| Crystal | Symmetry | Theory | Result |
|---|---|---|---|
| Pd3InAl2 | P4/mmm | DFT-r2SCAN | modulus of the aluminum nuclear quadrupole coupling e²Qq/h 2.11 MHz; highest Al NQR frequency 0.634 MHz |
| rubidium uranium chloride (RbUCl5) | C2/c, #15 | r2SCAN+U shifted to the HSE06 gap | n at 589 nm along the indicatrix axis 12° from the crystallographic c axis 1.64; refractive index nb at 589 nm 1.69; refractive index at 589 nm for light polarized at 35° to a 1.70 |
| GaSiSe3 | P-31m, #162 | r2SCAN+rVV10 | ΔE(VB1–VB2) 0.03 eV |
| Bi4SiTe7 | P-3m1 | DFT-r2SCAN | r²SCAN energy gap without spin-orbit interaction 0.77 eV |
| Ti4TaBi2 intermetallic | I4/mcm, #140 | DFT-r2SCAN | modulus of the tantalum nuclear quadrupole coupling e²Qq/h 933 MHz; highest Ta NQR frequency 180 MHz; EFG tensor eigenvalue Vzz for Bi 26.3 ×10²¹ V/m²; bismuth electric field gradient (EFG) asymmetry parameter 0.57; modulus of the bismuth nuclear quadrupole coupling e²Qq/h 268 MHz; highest Bi NQR frequency 43.4 MHz |
| C7H9N | Fdd2 | r2SCAN+rVV10 | avg. Bader charge (C) 0.13 e; avg. Bader charge (H) 0.05 e; avg. Bader charge (N) -1.31 e |
| C10H19N2O4P | P21 | r2SCAN+rVV10 | mean atoms-in-molecules (AIM) basin volume for C 7.6 Å³; mean atoms-in-molecules (AIM) basin volume for H 6.8 Å³; mean atoms-in-molecules (AIM) basin volume for P 3.8 Å³; mean atoms-in-molecules (AIM) basin volume for O 16.3 Å³; mean atoms-in-molecules (AIM) basin volume for N 14.2 Å³ |
| rubidium titanium phosphide (Rb2TiP2) | Ibam, #72 | r2SCAN+SOC | valence-band spin splitting 0.00 meV; valence-band spin-splitting coefficient α 0.00 eV Å; conduction-electron spin splitting 0.00 meV; SOC-induced spin-splitting parameter α (conduction band) 0.00 eV Å |